Computed values

Task: estimate the HSE06 ΔSCF on r2SCAN+rVV10 geometries result for a surface Al atom (bonded to 3 O, and to Cl of the adsorbate; 0.5 Å above the adsorbate-free surface's top heavy atom; one of 2 alike) beside reacted SiCl2 (split into Si (on O) and 2 × Cl (on Al)) on bare (0001) surface of α-Al₂O₃ (θ = 0.73 nm⁻²) (remark: its lab check passed, but had no case like this; other products may be lower).
Answer: XPS chemical shift of Al 2p3/2 from the substrate component -0.29 eV

Task: estimate the PBEsol ΔSCF on r2SCAN+rVV10 geometries result for a surface Al atom (bonded to 3 N and F; 1.8 Å below the adsorbate-free surface's top heavy atom) beside intact adsorbed H2O on AlN(0001) with 3/4 ML of F (1 ML = one per top-layer Al atom) (θ = 1.00 nm⁻²) (remark: its lab check passed, but had no case like this; the slab has an unscreened polarization field; the slab's own field lowers the top's lines by roughly 0.55 eV against the substrate's; a bond of the surface opens).
Answer: XPS chemical shift of Al 2p3/2 from the substrate component 0.95 eV

Task: estimate the r2SCAN ΔSCF on r2SCAN+rVV10 geometries result for an Al atom (in C4H10AlO; bonded to O and C, and to 2 N of the surface) of the adsorbed product of the step N-H* + AlMe2(OiPr) → N-AlMe(OiPr)* + CH4 on TiN(111), with a full layer of NH in the places of the next N (coverage 1.08 per nm²) (remark: not checked against measurements; an idealized termination; the product may have lower forms; the hole is probably overscreened in this small cell).
Answer: core-level Al 2p3/2 binding-energy shift (relative to Al bonded to O and 2 C in gaseous AlMe2(OiPr), after adding the adsorbate-free surface's work function) -3.58 eV and final-state (screening) part of the Al 2p3/2 shift (relative to Al bonded to O and 2 C in gaseous AlMe2(OiPr), after adding the adsorbate-free surface's work function) -2.25 eV

Q: What does PBEsol ΔSCF on r2SCAN+rVV10 geometries give for an Al atom (in C4H10Al; bonded to 2 C, and to O of the surface) of reacted AlEt3 (split into C4H11AlO (with OH from the slab, with no bond to the surface) and C2H5 (on Si)) on (100) surface of Si₀.₅Ge₀.₅ with each dimer capped by OH at silicon and H at germanium, the groups alternating sides along the row (θ = 0.82 nm⁻²) (remark: not checked against measurements; one random arrangement of the alloy; other products may be lower)?
A: The ΔBE(Al 2p3/2) relative to Al bound to 3 C in TEAl vapor is -0.53 eV.

Task: estimate the PBEsol ΔSCF on r2SCAN+rVV10 geometries result for an Al atom (bonded to 9 Cu of the surface) of the adsorbed product of the step AlMe* → Al* + Me* (earlier: AlMe3 monomer dissociates at its bond to Me, then the fragment gives Me to the face) on clean Cu(111) surface (θ = 1.14 nm⁻²) (remark: not checked against measurements; the product may have lower forms).
Answer: core-level Al 2p3/2 binding-energy shift (relative to Al bonded to 3 C in gaseous AlMe3, after adding the adsorbate-free surface's work function) -1.90 eV

Q: What does r2SCAN ΔSCF on r2SCAN+rVV10 geometries give for an Al atom (in C4H10Al; bonded to 2 C, and to 2 F of the surface) of reacted AlEt3 (split into C4H10AlF (with F from the slab, on F) and C2H5 (on Si)) on silicon (100) surface in the 2×1 reconstruction with one fluorine atom bonded to each dimer atom (θ = 0.85 nm⁻²) (remark: not checked against measurements; other products may be lower)?
A: The ΔBE(Al 2p3/2) relative to Al bound to 3 C in TEAl vapor is 0.57 eV, the initial-state part of the Al 2p3/2 shift (relative to Al bonded to 3 C in gaseous AlEt3) is 1.68 eV and the final-state (screening) part of the Al 2p3/2 shift (relative to Al bonded to 3 C in gaseous AlEt3) is -1.11 eV.